{"formula": "beta-gallium oxide", "sg": "#12", "case": "Be on the Ga site next to Ge on the Ga site, charge +1, at a 4-fold site of Ga, C1 symmetry, atom: the defect's Be, with 4 O as neighbours", "xc": "r2SCAN", "maximum eigenvalue of the atom's 3×3 on-site Hessian block (all other atoms frozen) [eV/Å²]": 14.7, "self-force constant along the middle principal axis with the rest of the lattice frozen [eV/Å²]": 12.2, "self-force constant along the softest principal axis with the rest of the lattice frozen [eV/Å²]": 4.98}
{"formula": "the gas-phase ion-pair formation e⁻ + SeH(NiPr2) → SeH⁻ + NiPr2⁺ (rearranged) + e⁻", "xc": "ωB97M-V//ωB97X-D3(BJ)", "remark": "not checked against measurements", "thermochemical reaction threshold ΔE(0 K) [eV]": 4.42}